reaction MoH2* + H* → MoH* + H2* on the Mo(110) surface by rev-vdW-DF2 (remark: this method puts whole depositions too far uphill) -> ΔrE for separately adsorbed species 1.01 eV
H-elimination step cyclo[CH(CH2CH3)CH2CH2CH2CH2]* → cyclo[C(CH2CH3)CH2CH2CH2CH2]* + H* on an Ru(0001) slab by RPBE//rev-vdW-DF2 (remark: not checked against measurements) -> ΔrE for separately adsorbed species 0.62 eV
reaction MoH2(Cp)* → MoH2* + (Cp)* on Si-terminated tetragonal MoSi2(112) by rev-vdW-DF2 (remark: this method puts whole depositions too far uphill; the surface itself rearranges) -> ΔrE for separately adsorbed species 0.70 eV
the reaction CF3* → CF2* + F* on W(110) by rev-vdW-DF2 (remark: not checked against measurements) -> ΔrE for separately adsorbed species -0.94 eV
reaction CH2C(O)CHC(C)O* + O* → CHC(O)CHC(C)O* + OH* on the Rh(211) surface by r2SCAN+rVV10//rev-vdW-DF2 (remark: not checked against measurements; the slab's lower magnetic state isn't used) -> ΔrE for separately adsorbed species -0.04 eV
methylated amorphous SiO2 with 2.8 Si-CH3/nm² and 1.4 OH/nm² (model of SiOCH), reaction O-H* + HfCp2Cl2 → O-Hf(C5H5)2Cl* + HCl (HfCp2Cl2 = dichlorobis(cyclopentadienyl)hafnium), 1.45 nm² cell by rev-vdW-DF2//r2SCAN+rVV10 (remark: not checked against measurements; one patch of a glass that a learned potential made; the slab may have a lower form) -> reaction energy from the separated reactants to the adsorbed products -0.49 eV, reaction energy from the separated reactants to the separated products -0.09 eV, overall reaction energy, separated reactants to separated products (annealed surface) -0.24 eV, energy of desorption of the volatile product 0.40 eV
SiF2CH3* → SiFCH3* + F* on Ir(111) by rev-vdW-DF2 (remark: not checked against measurements) -> ΔrE for separately adsorbed species 1.05 eV
surface reaction Hacac(ads) → acac(ads) + H(ads) on Pt(111), Hacac: acetylacetone (enol), acac: acetylacetonate by optB88-vdW//rev-vdW-DF2 (remark: not checked against measurements) -> ΔrE for separately adsorbed species 0.33 eV
Cu (111), bare, reaction HfCl4 → HfCl3* + Cl* at a full inhibitor layer of pivalic acid (bound by tBuCOOH → C5H9O2* + ½ H2; 3.4 per nm²), 1.48 nm² cell by rev-vdW-DF2//r2SCAN+rVV10 (remark: not checked against measurements; the inhibitors move aside, over an unknown barrier) -> reaction energy from the separated reactants to the adsorbed products -0.88 eV